Computed values

Task: estimate the PBEsol result for diffusion of the interstitial N along the coincidence interface of Al-terminated θ-CuAl2(001) with N-terminated WC-type TaN(0001) (matched at 3:15 surface cells, rotated by 15°, TaN strained by 0.1% and -3.7%) (remark: the same calculation in r2SCAN missed its lab check; an idealized interface; some host atoms leave their sites in the lowest form).
Answer: migration barrier (along [010]) 1.64 eV, migration barrier (along [-100]) 1.64 eV, migration barrier in the easiest direction minus the bulk's 0.09 eV and migration barrier in the easiest direction minus the bulk's, plus the segregation energy -0.15 eV

Q: What does HSE06 give for Ta on Hf's site in HfZrO4 in Pc (polar orthorhombic phase, Hf and Zr in alternate (001) planes, charge -2, spin 1/2, about C1 symmetry, nucleus: O with 2 Zr at 2.03 to 2.12 Å and 1 Ta at 2.06 Å, 2.06 Å from the atom with the most spin) (remark: this charge is never the stable one)?
A: The isotropic ¹⁷O hyperfine coupling a is -1.65 MHz, the axial ¹⁷O hyperfine coupling b (A∥ = a + 2b) is -5.10 MHz, the quadrupole coupling eQVzz/h of ¹⁷O is 2.46 MHz, the field-gradient asymmetry η is 0.41, the net spin on the atom (in its Voronoi cell) is 0.050 electrons and the net p spin on the atom (in its PAW sphere) is 0.014 electrons.

Q: What does r2SCAN molecular dynamics give for a struck Ga lattice atom in gallium mononitride in No. 186 (wurtzite structure, bonded to 4 N, 192-atom cell at 0 K, kicked about 3° off the line of one of its bonds, towards that neighbour, 3° from pointing at a bonded neighbour, 108° from the c axis, on a line that passes 0.1 Å from the N atom 1.9 Å ahead, one trajectory after a recoil of 27.1 eV)?
A: The kinetic energy of the struck atom (at 58.8 fs) is 0.42 eV, the kinetic energy of the struck atom (at 86.1 fs) is 0.13 eV, the kinetic energy of the struck atom (at 129.55 fs) is 0.12 eV, the kinetic energy of the struck atom (at 192.88 fs) is 0.24 eV, the kinetic energy of the struck atom (at 290.49 fs) is 0.11 eV and the kinetic energy of the struck atom (at 434 fs) is 0.14 eV.

Task: estimate the LDA result for (Ge, Ti)-codoped t-ZrO2 (P42/nmc) with dopants on 6.25% and 6.25% of cation sites, respectively (stress-free, one quasi-random Zr28Ge2Ti2O64 cell) (remark: the same calculation in r2SCAN+rVV10 missed its lab check; the polar phase is strongly distorted).
Answer: energy relative to the polar Pca21 phase -26.0 meV per formula unit

Q: What does HSE06 on r2SCAN geometries give for a Ga atom (bonded to 4 O; 3.90 Å from the defect) (the higher in coupling of 2 such) at an O vacancy (charge 0; the missing O was bonded to 1 In and 2 Ga; nearest metals Ga at 1.7 Å, Ga at 1.8 Å, In at 2.6 Å, In at 3.2 Å and Zn at 3.5 Å) in amorphous In-Ga-Zn oxide (In:Ga:Zn = 2:3:1) (remark: such values missed their lab check; a learned potential made the glass)?
A: The quadrupole coupling C_Q of ⁷¹Ga is 13.9 MHz.

Q: What does transition-state theory on r2SCAN+rVV10 give for a Fe adatom on Mo(211) (remark: this method missed its lab check on barriers; the slab's magnetism may be an artefact)?
A: The rate per path of hopping in the easiest direction (25 °C) is 12000 s⁻¹, the rate per path of hopping in the easiest direction (100 °C) is 590000 s⁻¹, the rate per path of hopping in the easiest direction (250 °C) is 4.9e+07 s⁻¹ and the rate per path of hopping in the easiest direction (400 °C) is 5.7e+08 s⁻¹.

Q: What does HSE06 give for H-decorated O vacancy near the interface of amorphous HfO2 on amorphous Al2O3 (0.1 Å into the amorphous Al2O3 from interface 1) (remark: one site in one model; the defect moves or rebonds away from this site; a lower structure may be missing; the passivant doesn't stay bonded at the defect; not checked against measurements)?
A: The binding energy (positive if bound) relative to a free H atom (Fermi level at the VBM of amorphous HfO2) is 5.31 eV.

Task: estimate the HSE06+D3(BJ) result for an O vacancy with 2 N in place of 2 O beside it near the interface of amorphous HfO2 on monolayer MoS2 (1.1 Å into the amorphous HfO2 from interface 1) (remark: one site in one model).
Answer: net spin moment (charge state +1) 1 μB and largest Hirshfeld spin of one atom, on N (charge state +1) 0.72 μB

Task: estimate the r2SCAN on r2SCAN+rVV10 geometries result for a surface O atom (bonded to Zn and Ga, and to Al of the adsorbate; 1.0 Å below the adsorbate-free surface's top heavy atom) beside the adsorbed product of the step O-H* + O-AlMe(OiPr)* → (O)2Al(OiPr)* + CH4 (earlier: AlMe2(OiPr) monomer binds at O-H and loses Me as CH4) on amorphous InGaZnO4 with 6.9 OH per nm² (coverage 0.86 per nm²) (remark: one small patch, and a learned potential made the glass; the surface is metastable, as it has a lower form; the product may have lower forms).
Answer: Bader charge of O (ground state) -1.43 e and Bader charge of O (with the core hole, counting its charge) -0.83 e

Q: What does DD-PBE0 on HSE06 geometries give for a pair made of C replacing O and La replacing Zr in monoclinic zirconium(IV) oxide in No. 14 (charge 0, spin 1/2, on the O site with 4 Zr at a mean 2.21 Å, about C1 symmetry, nucleus: La with 6 O at 2.25 to 2.46 Å and 1 C at 2.57 Å, part of the defect, 2.57 Å from the atom with the most spin)?
A: The net spin on the atom (in its Voronoi cell) is 0.028 electrons.

Q: What does r2SCAN+rVV10 give for the (001) surface of anatase TiO2, initially bare, after O→S exchange of 10.9 per square nanometre (1.28 nm² cell) (remark: a rebuilt layer, which a real surface needn't reach; the starting surface has a lower form)?
A: The mean Bader charge before the modification (surface Ti bonded to 2 S of the added atoms) is 2.32 e, the mean Bader charge after the modification (surface Ti bonded to 2 S of the added atoms) is 2.12 e, the mean length of the intact back bonds to O before the modification (surface Ti bonded to 2 S of the added atoms) is 1.939 Å and the mean length of the intact back bonds to O after the modification (surface Ti bonded to 2 S of the added atoms) is 1.937 Å.

Task: estimate the PBEsol at r2SCAN's lattice result for a pair made of N replacing O and Si replacing La in hexagonal lanthanum sesquioxide (charge +3, at a 4-fold site of O, C1 symmetry, local vibrational mode: the 3rd highest of 5, mainly a stretch of O-Si) (remark: its lab check passed, but had no case like this).
Answer: harmonic wavenumber 828 cm-1

Task: estimate the HSE06 on r2SCAN+rVV10 geometries result for Pca21 ZrO2 with N replacing 3.12% of the anions and F replacing 3.12% of the anions (stress-free, Zr32O60N2F2 cell, uniform polarization reversal with oxygen crossing the cation planes, through Pbcm).
Answer: calculated band gap (at the transition state) 5.0 eV

Task: estimate the rev-vdW-DF2 result for bond cleavage in CH2CH* to yield CH2* and CH* on the Si-terminated HfSi(210) slab (bulk cell with b < c < a).
Answer: C-C distance in the transition state (breaking bond) 2.29 Å, magnitude of the transition state's imaginary frequency (rigid slab) 449 cm-1, net Bader charge on the adsorbate in the transition state -1.92 e and zero-point correction to the forward barrier -0.10 eV

Q: What does LAK on r2SCAN geometries give for a Zn atom (bonded to 4 O at 1.95 to 2.02 Å) in amorphous InZnO_x (In/Zn = 1/2) (defect-free, quenched sample 4) (remark: such values missed their lab check; a learned potential made the glass)?
A: The quadrupole coupling C_Q of ⁶⁷Zn is -11.6 MHz.

Task: estimate the B3LYP-D4/C-PCM result for the second transition state in the aqueous cleavage of the Si-O bond of Si(OSiH3)(CH3)2-OSiH3 (a cluster model of a low-k organosilicate) by OH⁻ with N(CH3)4⁺ (3 further explicit waters, etchant at 1 mol/L, its parts already together, associative path; at this point: Si-O breaks).
Answer: Si-O distance (bond to the leaving group) 2.322 Å and magnitude of the imaginary frequency 134 cm-1

Task: estimate the r2SCAN with a full core hole result for the O atom (of those within 4 Å) whose 1s level changes most at an O vacancy (charge 0) in amorphous InZnO_x (In/Zn = 1/3) (remark: such values missed their lab check; a learned potential made the glass; most sites may ionize in a larger cell; some sites aren't minima in HSE06; some sites include a lasting rearrangement of the glass).
Answer: onset of the O K-edge absorption (where the cross-section reaches 0.25 Mb, with 1 eV broadening, calibrated to ZnO's measured peak, mean over the 11 sites where it's bonded to 1 In and 3 Zn) 531.52 eV, onset of the O K-edge absorption (where the cross-section reaches 0.25 Mb, with 1 eV broadening, calibrated to ZnO's measured peak, mean over the 7 sites where it's bonded to 4 Zn) 531.90 eV, centroid of the O K-edge absorption (over 528 to 548 eV, with 1 eV broadening, calibrated to ZnO's measured peak, mean over 27 sites) 538.50 eV, centroid of the O K-edge absorption (over 528 to 548 eV, with 1 eV broadening, calibrated to ZnO's measured peak, lowest of 27 sites) 537.89 eV, centroid of the O K-edge absorption (over 528 to 548 eV, with 1 eV broadening, calibrated to ZnO's measured peak, highest of 27 sites) 539.06 eV and scatter (1σ) of the centroid of the O K-edge absorption (over 27 sites) 0.30 eV

Task: estimate the r2SCAN ΔSCF on r2SCAN+rVV10 geometries result for a C atom (in C6H19HfN3; bonded to 3 H and N; C-N 1.47 Å; one of 2 alike) of reacted Hf(NMe2)4 (split into C6H19HfN3 (with H from the slab, on Hf and O) and C2H7N (with H from the slab, with no bond to the surface)) on hydroxyl-terminated monoclinic HfO2 (-111) (terminal OH: 2.3 nm⁻², bridging OH: 2.3 nm⁻², H2O: 2.3 nm⁻²) (coverage 0.76 per nm²) (remark: not checked against measurements; other products may be lower).
Answer: core-level C 1s binding-energy shift (relative to C bonded to 3 H and N in gaseous Hf(NMe2)4, a mean over 8 such atoms) 0.36 eV, initial-state part of the C 1s shift (relative to C bonded to 3 H and N in gaseous Hf(NMe2)4, a mean over 8 such atoms) 1.16 eV and final-state (screening) part of the C 1s shift (relative to C bonded to 3 H and N in gaseous Hf(NMe2)4, a mean over 8 such atoms) -0.80 eV

Q: What does LC-ωPBE-D3(BJ)/SMD//B3LYP-D4 give for NH2O⁻-induced Si–C bond scission in Si(OH)F2–CH3 (low-k OSG cluster model) in aqueous solution (3 further explicit waters, etchant at 1 mol/L, associative path) (remark: this method missed its lab check; the change with temperature is unreliable)?
A: The log10 of the Eyring rate per bond in s⁻¹ (80 °C, 1 mol/L of etchant) is -5.6.

Task: estimate the r2SCAN ΔSCF on r2SCAN+rVV10 geometries result for an O atom (in C9H24N3O3Zr; bonded to 2 O) of the adsorbed product of the step O-Zr(NEtMe)3* + O3 → O-Zr(NEtMe)2(NMeCHMe-OOOH)* (earlier: Zr(NEtMe)4 binds at O-H and loses NEtMe as HNEtMe) on α-cristobalite SiO2(101) with 4.9 single silanols per nm² (coverage 0.61 per nm²) (remark: not checked against measurements; the product may have lower forms).
Answer: initial-state part of the O 1s shift (relative to O bonded to 2 O in gaseous O3) -4.40 eV

Task: estimate the RPBE//rev-vdW-DF2 result for the MoSi2(110) surface step CH3CH2CH2(a) → CH3CH2CH(a) + H(a) (tetragonal phase, Mo/Si-terminated).
Answer: activation barrier from the adsorbed reactant 0.78 eV

Task: estimate the harmonic transition-state theory on rev-vdW-DF2 result for CoCl2* → CoCl* + Cl* on Al/Co-terminated CoAl(110) with 6.6 preadsorbed CH3 per nm² (0.91 nm² cell) (remark: this method missed its lab check on clean surfaces' barriers).
Answer: log10 of the backward rate constant in s⁻¹ (300 °C, per site at unit coverages) 6.3 and log10 of the reaction probability per collision from the gas (300 °C, if the layer doesn't block it) 0.0

Q: What does r2SCAN give for Cl at the Σ17 (530)[001] symmetric tilt grain boundary in bcc W (one solute atom per 0.88 nm²) (remark: only its sign was checked against measurements)?
A: The Rice-Wang change in the work of separation per solute atom (negative if embrittling) (solute left where the cleavage finds it) is -4.44 eV and the change in the work of separation per area (solute left where the cleavage finds it) is -0.81 J/m².

Task: estimate the RPBE on r2SCAN geometries result for Pb solute atom at an Ti lattice site near the I2 SF on (0001) of titanium in No. 194 (remark: not checked against measurements).
Answer: segregation energy (on the site nearest the fault plane, negative if bound) -0.466 eV

Q: What does r2SCAN+rVV10//rev-vdW-DF2 give for the reaction CCCH2CC(O)O* → CCH2CC(O)O* + C* on Ir(100) (remark: the same calculation in rev-vdW-DF2 missed its lab check)?
A: The activation barrier from the adsorbed reactant is 0.82 eV.

Q: What does r2SCAN give for an O atom (bonded to 3 Ga; 3.81 Å from the defect) at an O vacancy (charge +2; the missing O was bonded to 2 Ga; nearest metals Ga at 2.5 Å, Ga at 2.9 Å, Ga at 3.2 Å, Ga at 3.4 Å and Ga at 3.6 Å) in non-crystalline Ga2O3 (remark: not checked against measurements; a learned potential made the glass; includes a lasting rearrangement of the glass; without the cell's charged background, about 0.2 eV higher per unit of positive charge; with the core hole its sign may differ)?
A: The initial-state O 1s binding-energy shift (relative to its element's mean in the defect-free film) is 0.37 eV and the initial-state O 1s binding-energy shift (relative to the same atom without the defect) is -0.02 eV.

Q: What does r2SCAN+rVV10 give for the reaction Al(OH)2* + F* + H2O(g) → Al(OH)3* + HF(g) at the added Al atom (originally bonded to 5 F) on α-AlF3(01-12) plus one AlF3 unit (1.92 nm² cell) (remark: not checked against measurements; a state is an ion pair, not a neutral adsorbed molecule)?
A: The reaction energy of the ligand's uptake is 0.11 eV.

Q: What does HSE06 on r2SCAN geometries give for a Zn atom (bonded to 4 O; 2.92 Å from the defect) at an O vacancy (charge 0; the missing O was bonded to 4 Zn; nearest metals Zn at 1.3 Å, Zn at 1.7 Å, Zn at 1.8 Å, Zn at 2.9 Å and Zn at 3.5 Å) in amorphous GaZnO_x (Ga/Zn = 1/5) (remark: such values missed their lab check; a learned potential made the glass)?
A: The quadrupole coupling C_Q of ⁶⁷Zn is 23.9 MHz.

Task: estimate the optB86b-vdW on r2SCAN geometries result for Ga replacing Ta in TiTaN2 in No. 141 (an ordered alloy) (remark: not checked against measurements).
Answer: solution energy (against bulk Ga and bulk Ta) 2.68 eV

Task: estimate the HSE06 result for vanadium replacing Si in beta-trisilicon tetranitride (charge 0, spin 1/2, about Cs symmetry, nucleus: N with 2 Si at 1.71 to 1.72 Å and 1 V at 1.84 Å, 1.84 Å from the atom with the most spin, mean of 3 alike).
Answer: principal ¹⁴N hyperfine value (smallest in size) -4.20 MHz, principal ¹⁴N hyperfine value (middle in size) -6.16 MHz, principal ¹⁴N hyperfine value (largest in size) -9.16 MHz and core-polarization part of the isotropic ¹⁴N hyperfine coupling 1.46 MHz

Task: estimate the r2SCAN+rVV10 result for the etch step NF3(g) → F (on 1 Ga) + NF2 (on 1 As) (NF3 breaking its N-F bond) on bare GaAs(110) (1.35 nm² cell) (remark: its k-points omit Γ, so the gap may be too wide).
Answer: highest occupied level of the slab (before the step, relative to vacuum) -5.54 eV and lowest unoccupied level of the slab (before the step, relative to vacuum) -3.86 eV

Q: What does r2SCAN give for an O atom (bonded to 2 In and 1 Ga; 3.40 Å from the defect) at an O vacancy (charge +2; the missing O was bonded to 3 In; nearest metals In at 2.3 Å, In at 2.4 Å, In at 2.8 Å, In at 3.6 Å and In at 3.6 Å) in amorphous In-Ga-Zn oxide (In:Ga:Zn = 4:1:1) (remark: not checked against measurements; a learned potential made the glass; includes a lasting rearrangement of the glass; without the cell's charged background, about 0.2 eV higher per unit of positive charge; with the core hole its sign may differ)?
A: The initial-state O 1s binding-energy shift (relative to its element's mean in the defect-free film) is -0.20 eV and the initial-state O 1s binding-energy shift (relative to the same atom without the defect) is 0.23 eV.